First-principles data

Ni₆V₇ (R-3m), Nb replacing vanadium (6-fold site), 1 in 28
functional: r2SCAN+rVV10
N(E) within ~0.4 eV of E_F: 1.158 states/eV per atom

VMoC (P3m1)
functional: rMS-RPBEl
N(E) within ~0.4 eV of E_F: 0.490 states/eV per atom

Hf₈C₅N₃ (R-3m), neutral Hf-site vacancy (next to 3 C and 3 N), 32-atom cell
functional: HSE06
N(E) within ~0.4 eV of E_F: 0.089 states/eV per atom

In₃TiSc₁₂ (P4/mmm), neutral Ti-on-Sc antisite (site 3 of 5), 32-atom cell
functional: HSE06
N(E) within ~0.4 eV of E_F: 1.050 states/eV per atom

PrO (Fm-3m)
functional: PBEsol
N(E) within ~0.4 eV of E_F: 2.989 states/eV per atom
degree of spin polarisation around E_F: 81.46 %
maximum spin magnetic moment on a single atom: 1.895 μ_B

PuO₂ (Fm-3m), Cl replacing O, 1 in 16
functional: TM
remark: doubtful
N(E) within ~0.4 eV of E_F: 0.879 states/eV per atom
degree of spin polarisation around E_F: 100 %

Al₂C (P-3m1), Pb replacing Al, 1 in 18
functional: HSE06
N(E) within ~0.4 eV of E_F: 0.096 states/eV per atom

NbTiS₄ (P2/m)
functional: r2SCAN+D3(BJ)
N(E) within ~0.4 eV of E_F: 0.441 states/eV per atom
enthalpy of mixing ΔH_mix from the P-3m1 end members TiS₂ and NbS₂: 3.232 meV/atom

hexagonal YSi₂, Sn replacing Si, 1 in 16
functional: PBEsol
N(E) within ~0.4 eV of E_F: 0.508 states/eV per atom

RhBaB (P4/nmm)
functional: PBEsol
N(E) within ~0.4 eV of E_F: 0.617 states/eV per atom

211 MAX phase AlNb₂C, Ge replacing C, 1 in 8
functional: PBEsol
N(E) within ~0.4 eV of E_F: 0.404 states/eV per atom

Rh₃Ca₂As (R-3m), Au replacing Rh, 1 in 12
functional: LDA
N(E) within ~0.4 eV of E_F: 0.534 states/eV per atom

Ni₂Co₄Ru (I4mm)
functional: r2SCAN+rVV10
N(E) within ~0.4 eV of E_F: 1.000 states/eV per atom
degree of spin polarisation around E_F: -49.85 %
maximum spin magnetic moment on a single atom: 1.983 μ_B

W₃TaSe₅Te₃ (P3m1)
functional: rVV10
N(E) within ~0.4 eV of E_F: 0.291 states/eV per atom

SnAuPd (I4mm)
functional: r2SCAN
N(E) within ~0.4 eV of E_F: 0.350 states/eV per atom

In₂Au₅Pd (Pbam), neutral Au-site vacancy (site 3 of 3), 32-atom cell
functional: HSE03
N(E) within ~0.4 eV of E_F: 0.293 states/eV per atom

Cu₃Co₁₁ (P-6m2), Au replacing Co (site 1 of 6), 9.09% Au
functional: r2SCAN
N(E) within ~0.4 eV of E_F: 0.674 states/eV per atom
degree of spin polarisation around E_F: -60.07 %
net magnetic moment of the simulation cell (spin only): 17.57 μ_B
maximum spin magnetic moment on a single atom: 1.867 μ_B

Pt₄Ni₄Ru₄Ti₃Ta (Immm)
functional: PBEsol
N(E) within ~0.4 eV of E_F: 0.864 states/eV per atom
enthalpy of mixing ΔH_mix from the Pmmm end members TaRuNiPt and TiRuNiPt: -2.692 meV/atom

Au₂Nb₃ (I4/mmm), W replacing Nb (next to 2 Au and 12 Nb), 16.7% W
functional: r2SCAN
N(E) within ~0.4 eV of E_F: 0.565 states/eV per atom

Pt₃Pd₉Hf₂Sc₂ (I4/mmm)
functional: PBEsol
N(E) within ~0.4 eV of E_F: 0.488 states/eV per atom
enthalpy of mixing ΔH_mix from the P4/mmm end members ScHfPt₆ and ScHfPd₆: -6.228 meV/atom

AlZnLa (P4/nmm)
functional: PBEsol
N(E) within ~0.4 eV of E_F: 0.849 states/eV per atom

PtYSi₂ (P2₁/m), neutral Si-site vacancy (4-fold site), 32-atom cell
functional: r2SCAN+SOC
N(E) within ~0.4 eV of E_F: 0.359 states/eV per atom

AuSe6Br2 (P-1), Cl substituting for Br, 1 in 6
functional: HSE06+D3(BJ)
remark: doubtful: the average over energy may be far from the value at the Fermi level itself, and can even change the other way
N(E) within ~0.4 eV of E_F: 0.280 states/eV per atom

Ti₄N (Cmmm), O replacing N, 1 in 6
functional: PBEsol
N(E) within ~0.4 eV of E_F: 0.862 states/eV per atom